We ran HSE06 on r2SCAN geometries on an In atom (bonded to 5 O; 2.79 Å from the defect) at interstitial H (charge -1; as H on metal; nearest metals In at 1.7 Å, Zn at 2.4 Å, Zn at 2.4 Å, Zn at 2.5 Å and In at 2.8 Å) in amorphous 3:1:2 indium-gallium-zinc oxide (remark: such values missed their lab check, which had only other elements; a learned potential made the glass; usually not the lowest form at this charge) and found that its ¹¹⁵In quadrupolar coupling constant C_Q is 227 MHz.